HSE06 run on cubic C (Fd-3m), silicon on a lattice site neighboring boron on a lattice site, charge 0, spin 1/2, about C3v symmetry, nucleus: C with 3 C at 1.52 to 1.53 Å and 1 Si at 1.73 Å, 2.9 Å from the atom with the most spin, mean of 3 alike finished: isotropic ¹³C hyperfine coupling constant = 6.19 MHz, dipolar ¹³C hyperfine coupling constant T (A∥ = a_iso + 2T) = 3.44 MHz, site spin magnetisation (Voronoi-cell integration) = 0.022 electrons, s-orbital spin population in the atom's PAW sphere = 0.001 electrons, site-projected net spin of p character (PAW sphere) = 0.014 electrons
r2SCAN on HSE06 geometries run on 4H-CSi (P6_3mc), phosphorus substitutional on carbon neighboring a beryllium substitutional on silicon, 4H polytype, charge 0, spin 1/2, on the hexagonal site of Si and the quasi-cubic site of C, about C1 symmetry, nucleus: C with 4 Si at 1.88 to 1.90 Å, 3.27 Å from the atom with the most spin (remark: in a test radical the isotropic part was over 25% off the all-electron value) finished: isotropic ¹³C hyperfine coupling constant = 8.20 MHz, dipolar ¹³C hyperfine coupling constant T (A∥ = a_iso + 2T) = 4.03 MHz